HSEsol run on K2NaBiCl6 (space group #225) finished: net magnetization = 0.00 μB per atom
r2SCAN+rVV10 run on Cs2AuAs (space group #63) finished: theoretical density = 6.31 g/cc, signed distance to the hull of all other phases (positive above) = -48 meV per atom, cohesive energy of the solid = 2.73 eV atom⁻¹